Simulation summary

We ran SevenNet-l3i5+D3(BJ) (machine-learned potential) on MgSn3O4 (No. 8) (+2.4% uniaxial strain along [001], other dimensions held) (remark: doubtful: it relaxed to a cell whose proportions differ from the given one's by over 8%) and found that its strain energy per atom is 8.022 meV/atom and its stress along the uniaxial loading direction (positive for tension) is 1.091 GPa.

We ran SevenNet-l3i5 (machine-learned potential) on Hf2Zr3Ti3N8 (P2/m) (-3% biaxial strain in the (001) plane) and found that its strain energy per atom is 36.65 meV/atom and its mean biaxial stress (tension positive) is -18.98 GPa.

We ran PET-OMat-S (machine-learned potential) on ordered Ta0.5Nb0.5Ru (No. 123) (-3.6% biaxial strain in the (001) plane, other dimensions held) and found that its strain energy per atom is 70.75 meV/atom and its mean biaxial stress (tension positive) is -21.00 GPa.

We ran PET-MAD-S 1.6 (machine-learned potential) on orthorhombic CaTiO3 (Pnma) (+1% uniaxial strain along [001]) and found that its strain energy per atom is 0.885 meV/atom and its stress along the uniaxial loading direction (positive for tension) is 2.506 GPa.

When ordered CdS0.8Se0.2 (No. 44) (-2.4% uniaxial strain along [001]) is calculated with Stillinger-Weber (force field), the strain energy per atom is 3.929 meV/atom and the stress along the uniaxial loading direction (positive for tension) is -2.025 GPa.

We ran PET-MAD-S 1.6+D3(BJ) (machine-learned potential) on LiAlO2 (P41212) (+0.8% biaxial strain in the (001) plane) and found that its strain energy per atom is 0.662 meV/atom and its mean biaxial stress (tension positive) is 1.292 GPa.

We ran CHGNet 0.3.0 (machine-learned potential) on Ga2AlP2Sb (Imm2) (-0.75% biaxial strain in the (001) plane) and found that its strain energy per atom is 0.452 meV/atom and its mean biaxial stress (tension positive) is -0.392 GPa.

When GeSi4 (R3m) (+1% uniaxial strain along [0001]) is calculated with GFN1-xTB (tight binding), the strain energy per atom is 0.926 meV/atom and the stress along the uniaxial loading direction (positive for tension) is 1.326 GPa.

When ReWMo2O12 (No. 107) (+2.4% uniaxial strain along [001]) is calculated with MACE-MPA-0 (machine-learned potential), the strain energy per atom is 2.735 meV/atom and the stress along the uniaxial loading direction (positive for tension) is 2.319 GPa.

We ran PET-OMAD-S (machine-learned potential) on ordered Hf0.5Zr0.5N (No. 187) (+0.5% uniaxial strain along [1-100]) and found that its strain energy per atom is 0.349 meV/atom and its stress along the uniaxial loading direction (positive for tension) is 1.896 GPa.

We ran GGA-PBEsol on BaSrHfTiO6 (No. 47) (+2% biaxial strain in the (100) plane, other dimensions held) and found that its strain energy per atom is 13.38 meV/atom and its mean biaxial stress (tension positive) is 7.750 GPa.

When Mn3Pt (No. 194) (+4.5% uniaxial strain along [1-100], other dimensions held) is calculated with GGA-PBE (remark: doubtful: it includes the strain energy of another functional's geometry), the strain energy per atom is -17.87 meV/atom.